Within HSE06 hybrid DFT, fluorine on the oxygen site adjacent to phosphorus on the silicon site in hafnium silicate (I41/amd, tetragonal) (energetically preferred configuration in each charge state) (remark: not checked against measurements) is found to have a formation energy relative to the unstrained crystal at -1.5% hydrostatic volume strain, defect charge 0 of 45 meV, a formation energy relative to the unstrained crystal at +1.5% hydrostatic volume strain, defect charge 0 of -53 meV, a formation enthalpy change of the defect in charge state 0 with -2% equibiaxial strain in the (001) plane of -31 meV, a formation enthalpy change of the defect in charge state 0 with +2% equibiaxial strain in the (001) plane of 6 meV, a strain-induced shift in formation energy for the lowest-energy defect orientation, uniaxial stress along [100], -1% strain, q = 0 of -19 meV and a strain-induced shift in formation energy for the lowest-energy defect orientation, uniaxial stress along [100], +1% strain, q = 0 of -15 meV.
Within DD-PBE0 on HSE06 geometries, osmium on the tin site in rutile tin dioxide (charge +1, spin 3/2, about D2h symmetry) is found to have a spin population summed over all O atoms of 0.83 electrons, a spin population summed over all Os atoms of 2.12 electrons and a spin population summed over all Sn atoms of 0.06 electrons.